PBEsol+DMFT predicts that cubic MgNi7 (Fm-3m) (biaxial ε∥ = +1%, (001) plane) has a maximum dynamically screened moment of a d shell in the paramagnetic state of 0.269 Bohr magnetons, an instantaneous d-shell moment (maximum over sites) of 1.029 Bohr magnetons and a quasiparticle mass enhancement 1/Z of 2.158.

r2SCAN predicts that tetragonal AgMn3Ti8 (P4/mmm) has a density of states within about 0.4 eV of the Fermi energy of 1.068 states/eV per atom.

rev-vdW-DF2 gives Hf2N (P42/mnm) a density of states within about 0.2 eV of the Fermi energy of 0.419 states/eV per atom.

r2SCAN predicts that monoclinic GaV3O8 (Cm) (↑↓↑↓ spin stacking of (010) planes) has a density of states within about 0.4 eV of the Fermi energy of 0.211 states/eV per atom, a highest spin moment of any atom of 0.974 Bohr magnetons and an energy relative to the solution obtained from ferromagnetic initial spins of 7.00 meV per V atom.